{"formula": "the reaction Ru(tmm)(CO)3* → Ru(tmm)(CO)2* + CO* on Ru(10-11)", "case": "tmm: trimethylenemethane", "xc": "rev-vdW-DF2", "remark": "the saddle is mainly another motion than the bond's breaking", "Ru-C bond length in the transition state (breaking bond) [Å]": 2.16, "abs(ν_imag) at the TS, rigid slab [1/cm]": 62, "net atomic Bader charges summed over the adsorbate in the transition state [e]": -1.09, "zero-point vibrational energy correction to the forward reaction barrier [eV]": 0.00}
{"formula": "reaction Ru(Me-amd)(CO)2* → Ru(Me-amd)(CO)* + CO* on Al-terminated RuAl(100)", "case": "Me-amd: N,N'-dimethylacetamidinate", "xc": "rev-vdW-DF2", "remark": "the saddle has no imaginary mode on a rigid slab; the barrier may be too low, as DFT didn't follow the whole path", "Ru-C bond length in the transition state (breaking bond) [Å]": 3.12, "net atomic Bader charges summed over the adsorbate in the transition state [e]": -3.77, "zero-point vibrational energy correction to the forward reaction barrier [eV]": -0.06}